DFT results

Task: estimate the LAK on r2SCAN geometries result for an In atom (bonded to 5 O; 2.73 Å from the defect) at an O vacancy holding one H (charge -1; as H on metal; the missing O was bonded to 1 In and 3 Zn; nearest metals In at 1.4 Å, Zn at 2.2 Å, Zn at 2.4 Å, Zn at 3.0 Å and In at 3.2 Å) in a-InGaZnO<sub>4</sub> (remark: such values missed their lab check, which had only other elements; a learned potential made the glass; metals trap two of the electrons, and in HSE06 such forms are almost never as stable as charge +1; includes a lasting rearrangement of the glass).
Answer: QCC C_Q for In-115 269 MHz